DFT results

At the DFT-HSE06 level, an interstitial C atom in α-quartz silica (space group P3₂21, No. 154) (remark: a lower state may be missing; the carriers may be the host's own; a charge may not be stable; the host's gap may be too narrow; this method missed its lab check) shows a (+2/+4) transition level above the valence band of 0.58 eV and a (+2/+4) transition level below the conduction band of 7.24 eV.
According to DFT-r2SCAN, Cu on W's site in amorphous Ta40W35Si25 (mean over sites) (remark: a learned potential made the glass) has a q_Bader(Cu) of -0.47 e, a QTAIM atomic volume of Cu of 13.4 Å3, a magnetic moment of the copper atom, m(Cu) of 0.0 μB and a d_NN of Cu of 2.37 Å.
At the ωB97M-V//ωB97X-D3(BJ) level, loss of a neutral S atom from gaseous SF⁺ to give F⁺ (remark: not checked against measurements) shows a 0 K dissociation energy of 11.03 eV.
According to r2SCAN with HSE06 band edges, a Cl substitutional on Se in zinc blende ZnSe (under the most favourable growth conditions for the dopant, Δμ_Cl = -2.07 eV and Δμ_Se = -1.7 eV relative to the elemental phases) (remark: not checked against measurements) has a formation energy (charge +1, Fermi level at VBM) of -0.96 eV, a formation energy (charge -1, Fermi level at VBM) of 4.30 eV and a formation energy (E_F = E_g/2) of 0.25 eV.
At the r2SCAN with half a core hole level, an O atom (neighbours Ga at 1.89 Å (which has 4 O), Ga at 1.91 Å (4 O), Zn at 2.08 Å (4 O), Zn at 2.14 Å (4 O); 2.8 Å from the defect) at an O vacancy (charge 0; the missing O was bonded to 2 Ga and 1 Zn; nearest metals Ga at 1.3 Å, Zn at 1.9 Å, Ga at 2.5 Å, Ga at 3.1 Å and Zn at 3.4 Å) in amorphous InGaZnO4 (remark: such values missed their lab check; a learned potential made the glass) shows an oxygen K-edge absorption threshold shift ΔE relative to the same atom in the absence of the defect of 0.00 eV and a defect-induced shift of the same atom's O K-edge absorption centroid of -0.21 eV.
According to r2SCAN-D4/SMD//B3LYP-D4, HCl-mediated Ge–O cleavage of Ge(OH)₃-OSiH₃ in water (cluster model for the oxide of SiGe) (3 more waters included explicitly, 1 mol dm⁻³ etchant with its components already associated, proceeds associatively) (remark: this method missed its lab check) has a ΔG of the product complex vs. separated reactants (25 °C) of 16.4 kJ/mol.
At the r2SCAN-D4//ωB97X-D3(BJ) level, the gas-phase ion-pair formation e⁻ + nBuNH2 → nBu⁺ (rearranged) + NH2⁻ + e⁻ (parent molecule: butylamine) (remark: not checked against measurements) shows a thermochemical threshold at 0 K of 9.82 eV.
According to DFT-r2SCAN, interstitial Ru in amorphous In₂O₃ (charge state q = +4, arithmetic mean over cells) (remark: not checked against measurements; a learned potential made the glass; charge or spin leaves the guest in some cells; an electronic state is unsure; a saddle is unconfirmed; a lower path may be missing) has a diffusion barrier for 10 Å of travel starting at the global-minimum site of 5.09 eV.
At the PBE0-D3(BJ)/SMD//B3LYP-D4 with 12 explicit outer waters level, the conversion of aqueous [Ru(H₂O)₆]²⁺ to [Ru(C₃H₄N₂)(OH)(H₂O)₄]⁺ by uptake of C₃H₃N₂⁻ and loss of H₂O (ligand, in any protonation state: imidazole) (remark: the same calculation in ωB97M-V/SMD missed its lab check; the method's mean absolute error on like measurements is 2.2 log units; a structure keeps a stray imaginary mode) shows a log K for binding at 25 °C of 19.3.
At the r2SCAN on r2SCAN+rVV10 geometries level, a Si atom (in C2H6Si; bonded to 2 C, and to 3 Rh of the surface) of reacted SiMe3Cl (split into C2H6Si (on Rh), CH3 (on Rh) and Cl (on Rh)) on bare Rh(111) (coverage 1.01 per nm²) (remark: other products may be lower) shows a Q_Bader of Si (ground state) of 2.13 e, a Bader charge on core-ionised Si, counting the hole's positive charge of 0.98 e and an adsorbate's uptake of Bader electrons in response to core ionisation (overstates the charge transfer) of 1.51.
According to dielectric-dependent range-separated hybrid r2SCAN, an adatom of Co on free-standing monolayer 2H-MoSe2 (remark: such values missed their lab check) has a (0/+1) donor level above the valence band of 1.39 eV, a (0/+1) donor level below the conduction band of 1.05 eV and a Fermi-level position of the +1/0 charge-state transition, with the vacuum level as zero of -4.60 eV.
At the r2SCAN+rVV10 level, ZrO₂ in the polar orthorhombic Pca2_1 structure doped with Ge at 3.12% of cation sites and containing uncompensated O vacancies at 3.12% of O sites (zero stress, single Zr₃₁GeO₆₂ SQS, single domain, axis 1 ∥ long axis, axis 3 ∥ P (fluorite reference)) (remark: not checked against measurements) shows an elastic stiffness C11 of 346 GPa, an elastic stiffness C22 of 350 GPa, an elastic stiffness C33 of 339 GPa, an elastic stiffness C23 of 116 GPa, an elastic stiffness C13 of 104 GPa and an elastic stiffness C12 of 136 GPa.